| Formula | Space group | Theory | Remark | Mixing energy relative to WS2 and WTe2 in the P63/mmc structure [meV per atom] |
|---|---|---|---|---|
| W4Te3S5 | Cm, No. 8 | DFT-HSE06 | doubtful: it includes the strain energy of another functional's geometry | 26.93 |